First-principles data

r2SCAN+rVV10 predicts that Cu2PtNiAl4 (space group Pmmm, orthorhombic) has a mean atomic volume of 12.9 Å^3/atom.

MACE-MPA-0 (machine-learned potential) gives CuRh2Se4 (space group Fd-3m, cubic) (ε_biax = -2.25% in the (100) plane) a mean atomic volume of 19.8 Å^3/atom.

r2SCAN-L predicts that Ge6O (space group P-31m, trigonal) has a mean atomic volume of 17.8 Å^3/atom.

r²SCAN gives NiAsO2 (space group P1, triclinic) (FM state) a mean atomic volume of 12.8 Å^3/atom.